Simulation summary

- C14H4Te12 (P-1, triclinic), on the lattice of C14H4Se12: r2SCAN+D3(BJ) mean nearest-neighbour distance 1.562 Å, average distance from the Te site to its 2 nearest neighbors 2.077 Å
- CuFe2Ni2Ru (C2, monoclinic), spins up-up-down: PBEsol mean nearest-neighbour distance 2.485 Å
- O12ReW3 (I4mm, tetragonal): r2SCAN (remark: doubtful: two programs disagree under PBEsol) mean nearest-neighbour distance 1.833 Å, average distance from the Re site to its 5 nearest neighbors 1.852 Å
- NbFeSb (P63mc), on the lattice of HfFeSb: PBEsol mean nearest-neighbour distance 2.530 Å, average distance from the Nb site to its 14 nearest neighbors 3.055 Å